DFT results

| formula | symmetry | theory | remark | energy of mixing from In2AlAs2Sb and In2GaAs2Sb in the Imm2 structure [meV/atom] |
|---|---|---|---|---|
| In4AlGaAs4Sb2 | C2 | HSEsol | doubtful: it includes the strain energy of another functional's geometry | 0.642 |